Calculated properties

With r2SCAN+rVV10, we obtain for Cs2PaI2Cl4 in I4/mmm a cell volume per atom of 37.9 A^3/atom.
Calculations on calcium bismuth arsenide (Ca2BiAs) in P4/mmm with r2SCAN+rVV10 yield a width of the hyperbolic region of 1.78 eV and an average interband dielectric loss factor ε″ over the 800–2500 nm band of 2.3.
Calculations on La2NiGe2 in C2/m with DFT-r2SCAN yield an average interband dielectric loss factor ε″ over the 800–2500 nm band of 26.
Calculations on Pu7GeBr12 in R-3 with r2SCAN+U yield a net spin moment of 2.00 μB/atom.